Calculated properties

| compound | symmetry | case | method | upper cut-off frequency enclosing 50% of the integrated spectral thermal conductivity κ(ω) [cm⁻¹] | upper cut-off frequency enclosing 90% of the integrated spectral thermal conductivity κ(ω) [cm⁻¹] |
|---|---|---|---|---|---|
| WMg3N4 | Pmn21, No. 31 | absolute temperature 600 K | DFT (r2SCAN) | 71 | 221 |
| GeIrSe | P21, No. 4 | absolute temperature 300 K | DFT (r2SCAN) | 64 | 119 |